Calculated properties

1. one Au atom on suspended single-layer 1H-MoSe2 with one O substituting for Se on the upper side, at the site where it settles coming from above, 81 atoms per repeat unit of the sheet: r2SCAN+rVV10 E_HOMO vs. vacuum level on the side with the atom -5.17 eV, E_LUMO − E_vac (atom side) -4.59 eV
2. K single atom + V_Se(top) + V_Se(bottom), nearest pair, in free-standing 1T-PtSe2 monolayer, adatom at its adsorption site, supercell with 46 sheet atoms: r2SCAN+rVV10 E_HOMO vs. vacuum level on the side with the atom -4.46 eV, E_LUMO − E_vac (atom side) -3.96 eV
3. 1H-WSe2 monolayer, free-standing, with one top-side Se point vacancy and one In atom, at the site where it settles coming from above, 80 atoms per repeat unit of the sheet: HSE06+rVV10 on r2SCAN+rVV10 geometries E_HOMO vs. vacuum level on the side with the atom -4.94 eV, E_LUMO − E_vac (atom side) -3.95 eV
4. one Au atom on free-standing pristine monolayer InSe, where it lands, in a periodic sheet of 64 atoms: r2SCAN+rVV10 E_HOMO vs. vacuum level on the side with the atom -5.05 eV, E_LUMO − E_vac (atom side) -4.64 eV
5. Pd (single atom) / free-standing 1L h-BN with one V_N, at the site where it settles coming from above, 71 atoms per repeat unit of the sheet: HSE06+rVV10 on r2SCAN+rVV10 geometries E_HOMO vs. vacuum level on the side with the atom -3.60 eV, E_LUMO − E_vac (atom side) -2.27 eV
6. isolated In atom on substrate-free 1H-MoS2 single layer with a same-side S vacancy pair on nearest-neighbour sites of the upper face, at the site where it settles coming from above, 79 atoms per repeat unit of the sheet: HSE06+rVV10 on r2SCAN+rVV10 geometries E_HOMO vs. vacuum level on the side with the atom -5.61 eV, E_LUMO − E_vac (atom side) -4.63 eV
7. one Mg atom on free-standing monolayer 1T-ZrS2 with one S vacancy in the upper face, where it lands from above, in a periodic sheet of 47 atoms: HSE06+rVV10 on r2SCAN+rVV10 geometries (remark: the spin state depends on the k-mesh) E_HOMO vs. vacuum level on the side with the atom -4.92 eV, E_LUMO − E_vac (atom side) -4.64 eV
8. one Ag atom on free-standing pristine monolayer 1H-MoS2, where it lands, in a periodic sheet of 81 atoms: r2SCAN+rVV10 E_HOMO vs. vacuum level on the side with the atom -4.49 eV, E_LUMO − E_vac (atom side) -4.21 eV
9. one Ta atom on free-standing pristine hexagonal bilayer SiO2, where it lands, in a periodic sheet of 84 atoms: HSE06+rVV10 on r2SCAN+rVV10 geometries E_HOMO vs. vacuum level on the side with the atom -4.35 eV, E_LUMO − E_vac (atom side) -2.58 eV
10. Cs (single atom) / free-standing 1L h-BN with divacancy, adatom at its adsorption site, supercell with 70 sheet atoms: HSE06+rVV10 on r2SCAN+rVV10 geometries E_HOMO vs. vacuum level on the side with the atom -5.15 eV, E_LUMO − E_vac (atom side) -2.31 eV
11. one Au atom on free-standing monolayer 1H-MoS2 with a 21.8° tilt boundary of pentagons and heptagons, with S-S bonds, where it lands, in a periodic sheet of 120 atoms: HSE06+rVV10 on r2SCAN+rVV10 geometries (remark: the cell has a second, opposite boundary; the spin state depends on the k-mesh) E_HOMO vs. vacuum level on the side with the atom -5.52 eV, E_LUMO − E_vac (atom side) -5.13 eV
12. 1H-MoTe2 monolayer, free-standing, with one top-side Te point vacancy and one Cr atom, at the site where it settles coming from above, 62 atoms per repeat unit of the sheet: r2SCAN+rVV10 E_HOMO vs. vacuum level on the side with the atom -4.85 eV, E_LUMO − E_vac (atom side) -4.30 eV
13. free-standing monolayer 1H-MoS2 with Nb in place of one Mo, in a periodic sheet of 81 atoms: r2SCAN+rVV10 HOMO energy relative to the vacuum level -6.12 eV, lowest unoccupied eigenvalue aligned to the vacuum level -5.98 eV
14. single Al atom on free-standing ML h-BN with an B-rich 5-7 tilt grain boundary (B-B bonds, misorientation 21.8°), at the site where it settles coming from above, 96 atoms per repeat unit of the sheet: r2SCAN+rVV10 (remark: the cell has a second, opposite boundary) E_HOMO vs. vacuum level on the side with the atom -3.96 eV, E_LUMO − E_vac (atom side) -2.87 eV
15. Mg (single atom) / free-standing 1L h-BN with one V_B, adatom at its adsorption site, supercell with 71 sheet atoms: HSE06+rVV10 on r2SCAN+rVV10 geometries E_HOMO vs. vacuum level on the side with the atom -5.61 eV, E_LUMO − E_vac (atom side) -4.72 eV
16. one W atom on suspended single-layer 1H-WS2 with one O substituting for S on the upper side, at the site where it settles coming from above, 81 atoms per repeat unit of the sheet: HSE06+rVV10 on r2SCAN+rVV10 geometries E_HOMO vs. vacuum level on the side with the atom -4.80 eV, E_LUMO − E_vac (atom side) -4.01 eV